Calculated properties

* BaAg₂SnS₄ in I222, #23: optB88-vdW lowest optical-branch frequency at the BZ center (negative for an imaginary mode) 47.33 cm⁻¹